First-principles data

BaCu4Sb2 (R-3m) by r2SCAN → ωp 3.43 eV, rms band velocity at the Fermi level 5.05 ×10⁵ m/s, λ × ρ0 23.4 ×10⁻¹⁶ Ω m², minimum unscreened plasma frequency 2.94 eV, Drude plasma energy (maximum over directions) 3.65 eV, ρ0λ along the best axis 20.5 ×10⁻¹⁶ Ω m²
HfCrB2 (Amm2) by r2SCAN → ωp 0.95 eV, rms band velocity at the Fermi level 2.38 ×10⁵ m/s, λ × ρ0 139 ×10⁻¹⁶ Ω m², minimum unscreened plasma frequency 0.76 eV, Drude plasma energy (maximum over directions) 1.03 eV, ρ0λ along the best axis 119 ×10⁻¹⁶ Ω m²
Sc5P4S (I4/m) by r2SCAN → ωp 3.62 eV, rms band velocity at the Fermi level 7.03 ×10⁵ m/s, λ × ρ0 26.7 ×10⁻¹⁶ Ω m², minimum unscreened plasma frequency 3.55 eV, Drude plasma energy (maximum over directions) 3.75 eV, ρ0λ along the best axis 24.6 ×10⁻¹⁶ Ω m²
Sc6Mg2Co (Amm2) by r2SCAN → ωp 1.73 eV, rms band velocity at the Fermi level 1.74 ×10⁵ m/s, λ × ρ0 31.3 ×10⁻¹⁶ Ω m², minimum unscreened plasma frequency 1.35 eV, Drude plasma energy (maximum over directions) 2.18 eV, ρ0λ along the best axis 19.7 ×10⁻¹⁶ Ω m²
Ta2P (Pnnm) by r2SCAN → ωp 2.63 eV, rms band velocity at the Fermi level 3.36 ×10⁵ m/s, λ × ρ0 26.1 ×10⁻¹⁶ Ω m², minimum unscreened plasma frequency 2.23 eV, Drude plasma energy (maximum over directions) 3.18 eV, ρ0λ along the best axis 19.8 ×10⁻¹⁶ Ω m²
ordered Ni3Ga0.5Al1.5 (P2_1/m) by r2SCAN → ωp 4.51 eV, rms band velocity at the Fermi level 4.06 ×10⁵ m/s, λ × ρ0 10.4 ×10⁻¹⁶ Ω m², minimum unscreened plasma frequency 3.99 eV, Drude plasma energy (maximum over directions) 4.99 eV, ρ0λ along the best axis 8.56 ×10⁻¹⁶ Ω m²
RbLiCmO3 (Cmcm) by r2SCAN → ωp 1.40 eV, rms band velocity at the Fermi level 2.18 ×10⁵ m/s, λ × ρ0 65.8 ×10⁻¹⁶ Ω m², minimum unscreened plasma frequency 0.47 eV, Drude plasma energy (maximum over directions) 2.17 eV, ρ0λ along the best axis 34.1 ×10⁻¹⁶ Ω m²
Y3Pd2Ag (P4/mmm) by r2SCAN → ωp 5.27 eV, rms band velocity at the Fermi level 6.17 ×10⁵ m/s, λ × ρ0 11.3 ×10⁻¹⁶ Ω m², minimum unscreened plasma frequency 4.59 eV, Drude plasma energy (maximum over directions) 5.58 eV, ρ0λ along the best axis 10.3 ×10⁻¹⁶ Ω m²